Simulation summary

Formula	Symmetry	System	Theory	Remark	Result
TiN	Fm-3m	Al on Ti's site at the coherent twin boundary through the cations on (111)	RPBE on r2SCAN geometries	not checked against measurements	E_seg at the site nearest the fault plane, negative for binding 1.048 eV; segregation energy at the lowest-energy site near the fault (negative = bound) -0.107 eV
RuAl	Pm-3m	Mg on Al's site at the antiphase boundary on (110), with a shift of 1/2[1-11], after sliding sideways from the ideal structure	r²SCAN	not checked against measurements	E_seg at the site nearest the fault plane, negative for binding -0.489 eV